Compound & System & Theory & Remark & Segregation energy from the same defect in bulk MgO (negative if bound) [eV] \\
\hline
diffusion of the O vacancy along the Σ5 (210)[001] symmetric tilt grain boundary in rock-salt MgO & charge 0 & HSE06 hybrid DFT & not checked against measurements; not relaxed in its magnetic state & -0.56 \\